First-principles data

formula	symmetry	case	functional	remark	ΔH$_f$ [eV atom⁻¹]
SnHgCu$_2$Te$_4$	Aem2	-	hybrid DFT (HSE06)	-	-0.27
MgCaRb$_2$Sb$_2$	P-4m2	-	DFT (PBEsol)	-	-0.69
Mn$_4$NbTi$_3$	Fmmm	-	SevenNet-0 (machine-learned potential)	-	-0.30
CdAsP	R3m	-	TM	doubtful: it includes the strain energy of another functional's geometry	0.17
Pb$_4$Rh$_2$Mn	P4/mmm	-	MACE-MPA-0 (machine-learned potential)	not the ground state	0.10
NiCs$_3$O$_2$	P4$_2$/mnm	-	DFT (PBEsol)	-	-1.01
Ru4Si3Ge	R3	-	PBEsol+SOC	doubtful: it includes the strain energy of another functional's geometry	-0.59
In$_2$ScY$_5$O$_2$	Amm2	-	DFT (PBEsol)	-	-1.46
CuRh$_2$Ge	Fm-3m	-	SevenNet-0 (machine-learned potential)	-	-0.37
Lu$_3$GeS$_2$	C2/c	-	DFT (r2SCAN)	-	-1.82
Fe$_2$LuYCGe$_2$	Cm	-	DFT (r2SCAN)	-	-0.54
TaCoAgAl	F-43m	-	MACE-MPA-0 (machine-learned potential)	-	0.04
Au$_6$Ta$_7$	R-3m	-	PET-OMAD-S (machine-learned potential)	-	0.08
Ta$_2$YLaO$_8$	P2	-	r²SCAN+rVV10	doubtful: it includes the strain energy of another functional's geometry	-3.62
SnGdO	P4/nmm	-	hybrid DFT (HSE06)	doubtful: it includes the strain energy of another functional's geometry	-2.20
Mn$_3$W$_4$	R-3m	-	r²SCAN+rVV10	doubtful	0.21
Sn$_3$Au$_2$	P6$_3$/mmc	-	PET-OMat-S (machine-learned potential)	-	-0.17
CoRhMo$_2$	P4/mmm	-	r²SCAN+rVV10	-	0.00
CuNCO	R-3	-	rev-vdW-DF2	-	0.24
CuZn$_3$O$_4$	P-43m	-	SevenNet-0 (machine-learned potential)	-	-1.18
IrCu5Al	R3m	-	DFT (LDA)	doubtful: it includes the strain energy of another functional's geometry	0.03
Ca5Mg4Al	P4/mmm	-	DFT (PBEsol)	-	-0.11
GaCo$_3$C	Pm-3m	-	hybrid DFT (HSE06)	-	0.27
In$_4$P$_2$BiSb	Pm	Pm configuration, 83% heteroatomic pairs	DFT (PBEsol)	-	-0.04
Nb$_3$ZrN$_4$	Pm-3m	-	DFT (r2SCAN)	-	-1.35
cubic RuBaO$_3$	-	-	vdW-DF-C09	doubtful	-2.21
Ag$_5$Ti$_2$	R-3m	-	DFT (PBEsol)	-	0.01
ordered PbSnAs$_{0.5}$Sb$_{1.5}$	C2/m	-	rSCAN	doubtful: it includes the strain energy of another functional's geometry	0.03
SnGd$_4$PTe$_2$	Imma	C2/m configuration, 62% heteroatomic pairs	PET-OMat-S (machine-learned potential)	-	-1.27
CaNiO3	P63mc	-	DFT (PBEsol)	-	-1.70
Mn2HgC	R-3m	-	optB86b-vdW	doubtful: it includes the strain energy of another functional's geometry	0.03
VZnCd2Al3	C2/m	-	DFT (r2SCAN)	-	0.00